DFT results

r2SCAN+U gives Ti$_{4}$Cu$_{3}$Li$_{5}$O$_{12}$ (No. 12) a static dielectric constant of 23.
HSE06 predicts that CPN$_{3}$ (No. 24) has a static dielectric constant of 5.
r²SCAN predicts that TaCoSmNaO$_{6}$ (No. 31) has a static dielectric constant of 28.
PBEsol+U predicts that CrCaP$_{2}$O$_{7}$ (No. 2) has a static dielectric constant of 8.
r²SCAN predicts that NbO(PO4) (Cc) has a static dielectric constant of 12.
r2SCANh gives ordered ZnI$_{1.5}$Cl$_{1.5}$ (No. 5) a static dielectric constant of 6.
r2SCAN+U, with HSE06's ε∞ predicts that SnTi$_{4}$Cu$_{5}$Na$_{10}$O$_{20}$ (No. 12) has a static dielectric constant of 24.
r2SCAN+U gives VO2F (Pbam) a static dielectric constant of 30.
r2SCAN+rVV10, with PBEsol+U's ε∞ predicts that lithium vanadium disulfide (LiVS$_{2}$) (No. 194) has a static dielectric constant of 20.
HSEsol gives Al$_{3}$ZnAs$_{3}$S (No. 31) a static dielectric constant of 10.
r²SCAN gives TaLaLiKO$_{5}$ (No. 129) a static dielectric constant of 17.
r2SCAN+D4 predicts that WO2(SeO3) (P21/m) has a static dielectric constant of 19.
r2SCAN, with HSE06's ε∞ gives Mn$_{2}$MgCaO$_{4}$ (No. 7) a static dielectric constant of 8.
r²SCAN predicts that TaMgLaO$_{5}$ (No. 129) has a static dielectric constant of 10.
r²SCAN gives ZnSiO3 (P21) a static dielectric constant of 6.
r²SCAN predicts that KNa2PO4 (Pna21) has a static dielectric constant of 6.